DFT results

compound, symmetry, case, functional, result
AgAl2Si2As5, C2, -, DFT (r2SCAN), calculated min. direct gap 1.47 eV
D019 Ti3Ga, -, -, DFT (r2SCAN), shear modulus μ 59 GPa; modulus of elasticity 154 GPa
NbS2(100) surface, "C2/m, No. 12", -, r2SCAN+rVV10, workfunction 5.54 eV
Ca3NiN, "Cmcm, No. 63", -, "r2SCAN, from the Fermi surface", mean intraband plasma frequency 3.26 eV
Li2NiSn, "F-43m, No. 216", spin-orbit: if heavy, "Ziman's formula (on r2SCAN's electron-phonon coupling, with PBEsol's spin-orbit correction)", "relative increase in electron-phonon resistivity with temperature at 300 K in r²SCAN (spin-orbit correction included, if any) 0.376 % per K"
K2Zn3SnP4, "Cm, No. 8", -, DFT (r2SCAN), "lattice thermal conductivity along the a axis at 300 K from the Boltzmann transport equation with r2SCAN 1.28 W m-1 K-1; BTE-calculated b-direction phonon thermal conductivity κph at 300 K in r2SCAN 3.10 W m-1 K-1; lattice contribution to the c-axis thermal conductivity at 300 K from Boltzmann transport theory at the r2SCAN level 2.72 W m-1 K-1; cutoff MFP giving half of the total lattice thermal conductivity at 300 K by the BTE with the r2SCAN meta-GGA 17.4 nm; isotopically pure average lattice thermal conductivity at 300 K (r2SCAN, BTE) 2.31 W m-1 K-1; Γ_4ph/Γ_total of heat-carrying phonons at 300 K (r2SCAN, BTE) 22.0 %"
Na2InGaGe4, "Cc, No. 9", "temperature: 600, bands: hse06, carriers: holes, doping: 19", "strained cells' levels (r2SCAN, without spin-orbit coupling)", deformation potential constant for holes 2.4 eV
chalcopyrite CaGeN2, -, -, hybrid DFT (HSE06), calculated min. direct gap 4.03 eV